DFT results

formula & space group & method & volume [Å³ per atom] \\
\hline
Ca4AsSeSCl & I-4m2 & PBEsol & 24.3 \\
SrGaN & P4/nmm & rev-vdW-DF2 & 18.7 \\
BeCdSeTe & Pmm2 & r2SCAN & 25.4 \\
Sr2BiTaO6 & R-3 & SevenNet-0 (machine-learned potential) & 15.2 \\